Computed values

| Crystal | Space group | Case | Method | 100 × F_cubic/F_harmonic at classical thermal displacements | % of heat-carrying phonon scattering from 4ph processes | Percentage contribution of tunneling to thermal conductivity |
|---|---|---|---|---|---|---|
| rhombohedral rubidium praseodymium sulfide RbPrS2 | R-3m | for T = 600 K | r²SCAN+rVV10 | 30 | 17 | 6 |
| Ba3Al2S6 | C2/c | at 600 K | r²SCAN+rVV10 | 27 | 14 | 34 |
| Ca3SiO5 | P63mc | at 600 K | r²SCAN | 21 | 21 | 31 |
| MgPd3O6 | Cmmm | at 300 K | r²SCAN | 13 | 9 | 1 |